r2SCAN + SOC predicts that ScInIrO6 (P-31c) has an orbital moments (spins along [0.19 0 1], Ir) of -0.021 μB, an orbital moments (spins along [0.19 0 1], O) of 0.009 μB, an orbital moments (spins along [120], Ir) of -0.020 μB and an orbital moments (spins along [120], O) of 0.011 μB. r2SCAN+U predicts that Zn2EuSi2 (I4/mmm) has a Curie Weiss temperature of 11 K. r²SCAN gives a film of SrO on InAs (remark: a learned potential made the glass; this method failed its lab check) an insulator density of 4.264 g/cm³ and an insulator's optical permittivity of 3.365. r²SCAN predicts that Ca2MoO5 (C2) has a rms displacement at 298 K (O, a) of 0.094 Å, a rms displacement at 298 K (O, b) of 0.118 Å and a rms displacement at 298 K (O, c) of 0.097 Å. r²SCAN predicts that the 197Au nuclear gamma resonance (NGR) spectrum of Al7Au2Y3 (Cmmm) has a quadrupole splitting (Au) of 0.34 mm/s, a field gradient Vzz (Au) of 2.95 ×10²¹ V/m² and a field gradient's asymmetry (Au) of 0.67. r²SCAN gives In3Ir2La2 (C2/m) a quadrupole coupling size (Ir) of 380 MHz and a highest NQR line (Ir) of 190 MHz. r²SCAN gives OsNa2O4 (P-62m) a field gradient Vzz (Os) of 12.2 ×10²¹ V/m², a field gradient's asymmetry (Os) of 0.07, a quadrupole coupling size (Os) of 254 MHz and a highest NQR line (Os) of 127 MHz. r2SCAN + SOC gives CoLa2GeN (P21/m) an orbital moments (spins along [1 0 0.42], Co) of 0.103 μB, an orbital moments (spins along [1 0 0.42], Ge) of -0.002 μB, an orbital moments (spins along [−0.37 0 1], Co) of 0.093 μB and an orbital moments (spins along [−0.37 0 1], Ge) of 0.004 μB. r2SCAN with HSE06 band edges gives a native Ca interstitial (Ca_i) in monoclinic CaGe2O5 (Δμ at the growth limit of lowest defect ΔH_f) (remark: further charges may be stable) a formation energy with Fermi level at valence band top (charge +2) of -1.29 eV. r²SCAN predicts that Al2Ir2Fe2ZrHf (P-4m2) has a field gradient Vzz (Hf) of -0.02 ×10²¹ V/m², a quadrupole coupling size (Hf) of 1.60 MHz and a highest NQR line (Hf) of 0.343 MHz. r²SCAN predicts that CuSF (P-1) has a states at the Fermi level of 0.25 per eV per atom. HSE predicts that LaBa3O4 (Pmn21) has a calculated band gap of 0.57 eV.